DFT results

| compound | system | theory | remark | (0/-1) charge transition level above the VBM of In<sub>0.5</sub>Ga<sub>0.5</sub>As [eV] |
|---|---|---|---|---|
| interstitial H near the interface of Al2O3 on As-terminated In0.5Ga0.5As(001) | in In<sub>0.5</sub>Ga<sub>0.5</sub>As, 1.6 Å from interface 2 (lower As-terminated In<sub>0.5</sub>Ga<sub>0.5</sub>As(001) face/Al<sub>2</sub>O<sub>3</sub>), bonded to 1 As for q = +1 and 1 As for q = -1 | TASK | one site in one model; a metastable level in HSE06; its depth differs with its charge; the same calculation in HSE06 missed its lab check | 0.24 |